Formula & Space group & System & Method & Result \\
\hline
Rh2 Sn2 Sr1 & Fmmm & - & PBEsol+DMFT & largest lasting moment of a d shell in the paramagnet 0.035 μB; largest instantaneous moment of a d shell 1.139 μB; mass enhancement of the quasiparticles 1.067 \\
GaAl2N2P & Cm & - & MS0 & volume 13 Å³ per atom \\
Au1 K3 S2 & R$\bar{3}$c & - & LDA & energy of formation -1.1 eV per atom \\
C1 Ga2 Sc6 & Fm$\bar{3}$m & - & r2SCAN & longitudinal speed of sound in a polycrystal 6.225 km/s; transverse speed of sound in a polycrystal 3.754 km/s; elastic Debye temperature 459.5 K \\
C1 Sc6 Sn2 & Fm$\bar{3}$m & same cell size and shape as Sc$_{6}$Sn$_{2}$O & r2SCAN & density of states within about 0.2 eV of the Fermi level 1.014 states/eV per atom \\
Cl1 P1 Se1 & R3m & - & MGGAC & calculated band gap 1.5 eV \\
Cd4 S1 Se1 Te2 & P3m1 & - & PBEsol & elastic constant C44 12.01 GPa; Poisson's ratio (Hill average) 0.364; longitudinal speed of sound in a polycrystal 3.410 km/s; transverse speed of sound in a polycrystal 1.578 km/s; elastic Debye temperature 170.1 K \\
Al3GaO4 & P1 & - & HSE06 & calculated band gap 3.4 eV \\